Computed values

Calculations on the (100) face of monoclinic GaIn5As2Sb4 [C2, #5] (13.4 Å film) with r²SCAN+D3(BJ)-ATM yield a theoretical smallest direct gap of 0.479 eV.
With hybrid DFT (HSE06), we obtain for cubic BaB6 (barium hexaboride) [Pm-3m, #221] a theoretical smallest direct gap of 0.393 eV.
Calculations on the (010) face of monoclinic SrSO3 (strontium sulfite) [P21/m, #11] (5.3 Å film) with HSE06@PBE yield a theoretical smallest direct gap of 5.973 eV.
Calculations on the (100) face of tetragonal AgLaO [P4/nmm, #129] (10.0 Å film) with HISS+SOC yield a theoretical smallest direct gap of 0.205 eV.